With AM05, we obtain for Mg$_{2}$Cd$_{2}$HgTe$_{5}$ in No. 160 (under biaxial strain of -1.2% in the (0001) plane) a total energy per atom referenced to zero strain of 2.230 meV atom⁻¹ and an average of the two in-plane principal stresses (tension taken as positive) of -0.839 GPa.

With PET-OMat-S (machine-learned potential), we obtain for wurtzite ZnS in P63mc (+1.5% uniaxial strain along [1-100]) a total energy per atom referenced to zero strain of 1.369 meV atom⁻¹ and a uniaxial stress (tension positive) of 1.424 GPa.

With PET-OMat-S (machine-learned potential), we obtain for AgCuIn$_{2}$Te$_{4}$ in No. 121 (under biaxial strain of +1% in the (001) plane) a total energy per atom referenced to zero strain of 0.883 meV atom⁻¹ and an average of the two in-plane principal stresses (tension taken as positive) of 0.427 GPa.

With vdW-DF3-opt2, we obtain for 2H-tungsten disulphide in No. 194 (under biaxial strain of +0.75% in the (0001) plane) a total energy per atom referenced to zero strain of 1.573 meV atom⁻¹ and an average of the two in-plane principal stresses (tension taken as positive) of 2.153 GPa.

With DFT-r2SCAN, we obtain for AlB$_{3}$N$_{4}$ in No. 215 (-1.5% strain applied along the [111] axis) a total energy per atom referenced to zero strain of 3.639 meV atom⁻¹ and a uniaxial stress (tension positive) of -10.78 GPa.

With PET-OMat-S (machine-learned potential), we obtain for V$_{2}$Ni in No. 69 (under biaxial strain of -1% in the (010) plane) a total energy per atom referenced to zero strain of 2.041 meV atom⁻¹ and an average of the two in-plane principal stresses (tension taken as positive) of -2.811 GPa.

With MACE-MPA-0 (machine-learned potential), we obtain for BaNbP$_{2}$O$_{8}$ in No. 12 (+2.25% uniaxial deformation along [100], cell otherwise fixed) a total energy per atom referenced to zero strain of 1.902 meV atom⁻¹ and a uniaxial stress (tension positive) of 1.758 GPa.

With r2SCAN+SOC, we obtain for Al$_{3}$GaC$_{2}$O$_{2}$ in No. 42 (+0.8% strain applied along the [010] axis) a total energy per atom referenced to zero strain of 0.525 meV atom⁻¹ and a uniaxial stress (tension positive) of 1.834 GPa.

With PET-OMat-S (machine-learned potential), we obtain for HgZnCdSe$_{3}$ in No. 9 (-2% strain applied along the [010] axis) a total energy per atom referenced to zero strain of 1.761 meV atom⁻¹ and a uniaxial stress (tension positive) of -1.021 GPa.

Calculations on PbCdSn2Se4 in P2/m (+1.6% biaxial strain in the (001) plane) with BEEF-vdW yield a total energy per atom referenced to zero strain of 2.862 meV atom⁻¹ and an average of the two in-plane principal stresses (tension taken as positive) of 1.035 GPa.

Calculations on cubic dicalcium stannide (+2% strain applied along the [001] axis) with DFT-PBEsol yield a total energy per atom referenced to zero strain of 2.512 meV atom⁻¹ and a uniaxial stress (tension positive) of 1.194 GPa.

Calculations on PoCl in No. 12 (under biaxial strain of +2.25% in the (001) plane) with r2SCAN+rVV10 yield a total energy per atom referenced to zero strain of 5.654 meV atom⁻¹ and an average of the two in-plane principal stresses (tension taken as positive) of 1.214 GPa.

With rVV10, we obtain for B$_{4}$P$_{3}$N in No. 44 (+3% equibiaxial strain in (010), other strain components zero) a total energy per atom referenced to zero strain of 43.49 meV atom⁻¹ and an average of the two in-plane principal stresses (tension taken as positive) of 14.48 GPa.

Calculations on SrCaO$_{2}$ in No. 166 (-4.5% equibiaxial strain in (11$\bar{2}$0), other strain components zero) with AM05 yield a total energy per atom referenced to zero strain of 53.49 meV atom⁻¹ and an average of the two in-plane principal stresses (tension taken as positive) of -13.76 GPa.

With r2SCAN+D3(BJ), we obtain for In$_{3}$Al$_{2}$P$_{3}$Sb$_{2}$ in No. 160 (sheared by +2.25% between the [11$\bar{2}$0] and [0001] axes) a total energy per atom referenced to zero strain of 1.145 meV atom⁻¹ and a stress in shear of 0.612 GPa.

With DFT-PBEsol, we obtain for Ga$_{2}$Se$_{2}$Te in No. 109 (under biaxial strain of -4.5% in the (110) plane) a total energy per atom referenced to zero strain of 16.47 meV atom⁻¹ and an average of the two in-plane principal stresses (tension taken as positive) of -2.138 GPa.

Calculations on divanadium pentasulfide in No. 11 (under biaxial strain of +0.5% in the (001) plane) with DFT (LDA) yield a total energy per atom referenced to zero strain of 0.381 meV atom⁻¹ and an average of the two in-plane principal stresses (tension taken as positive) of 0.655 GPa.

Calculations on zincblende beryllium selenide (under biaxial strain of +1.5% in the (001) plane) with DFT (LDA) yield a total energy per atom referenced to zero strain of 3.119 meV atom⁻¹ and an average of the two in-plane principal stresses (tension taken as positive) of 2.099 GPa.

With PBEsol+D3(BJ), we obtain for Li2O in Fm-3m (+1% uniaxial strain along [001], other dimensions held) a total energy per atom referenced to zero strain of 0.498 meV atom⁻¹ and a uniaxial stress (tension positive) of 2.054 GPa.

With PET-MAD-S 1.6 (machine-learned potential), we obtain for hexagonal LiO in P63/mmc (+1.6% biaxial strain in the (10-10) plane) a total energy per atom referenced to zero strain of 2.326 meV atom⁻¹ and an average of the two in-plane principal stresses (tension taken as positive) of 2.852 GPa.

Calculations on potassium nitrate in No. 160 (under biaxial strain of +0.5% in the (10$\bar{1}$0) plane) with CHGNet 0.3.0 (machine-learned potential) yield a total energy per atom referenced to zero strain of 0.055 meV atom⁻¹ and an average of the two in-plane principal stresses (tension taken as positive) of 0.108 GPa.

With DFT-PBEsol, we obtain for LaYV$_{2}$O$_{8}$ in No. 82 (under biaxial strain of -2% in the (100) plane) a total energy per atom referenced to zero strain of 5.941 meV atom⁻¹ and an average of the two in-plane principal stresses (tension taken as positive) of -3.879 GPa.

With MACE-MPA-0+D3(BJ) (machine-learned potential), we obtain for Ca3Sb2S4Te2 in R-3m (-0.75% biaxial strain in the (0001) plane) a total energy per atom referenced to zero strain of 0.816 meV atom⁻¹ and an average of the two in-plane principal stresses (tension taken as positive) of -0.680 GPa.

With DFT-r2SCAN, we obtain for Al$_{2}$PSb in No. 160 (+2.25% uniaxial deformation along [0001], cell otherwise fixed) a total energy per atom referenced to zero strain of 5.463 meV atom⁻¹ and a uniaxial stress (tension positive) of 3.091 GPa.